| Compound | Theory | Remark | Result |
|---|---|---|---|
| Ru adatom on suspended graphene with a 5-7 tilt grain boundary (misorientation angle 21.8°) | HSE06+rVV10 on r²SCAN+rVV10 geometries | the same calculation in r2SCAN+rVV10 missed its lab check | energy relative to an adatom on the pristine sheet (at its deepest site) -0.29 eV |
| W/1T-TiS₂ monolayer with one upper-face S monovacancy (one W atom, no substrate) | r²SCAN+rVV10 | this method missed its lab check; a lower path may be missing | energy relative to an adatom on the pristine sheet (at the transition state for passing through) 1.31 eV |
| one Ta atom on free-standing monolayer h-BN with a single B vacancy, at 6% biaxial tension | RPBE on r²SCAN+rVV10 geometries | the same calculation in r2SCAN+rVV10 missed its lab check | energy relative to an adatom on the pristine sheet (at its deepest site) -10.87 eV; energy relative to an adatom on the pristine sheet (at the transition state for passing through) -10.78 eV |
| one In atom on a free-standing trigonal-prismatic (1H) WSe₂ monolayer lacking one Se atom in the upper face and the Se atom directly beneath it | rev-vdW-DF2 on r²SCAN+rVV10 geometries | the same calculation in r2SCAN+rVV10 missed its lab check | energy relative to an adatom on the pristine sheet (at its deepest site) -1.15 eV |
| one H atom on defective freestanding ML 1H-WS₂ (single S vacancy in the top plane) | r²SCAN+rVV10 | r2SCAN+rVV10 missed the one such barrier measured | energy relative to an adatom on the pristine sheet (at the transition state for passing through) 0.30 eV |